Simulation summary

According to DFT (r2SCAN), R3m InGaZnO4 with Sc substituted for 6.25% of the Zn atoms (7.7×10²⁰ cm⁻³) (crystal with Ga and Zn in separate layers, periodic neutral dopants, undoped r2SCAN lattice, site symmetry 3m) (remark: not checked against measurements) has a mean nearest-neighbor distance of Sc of 2.010 Å, a shortest nearest-neighbor distance of Sc of 2.010 Å, a longest nearest-neighbor distance of Sc of 2.012 Å, a displacement of Sc from the lattice site of 0.06 Å and a mean nearest-neighbor distance of the replaced atom in the undoped host of 1.987 Å.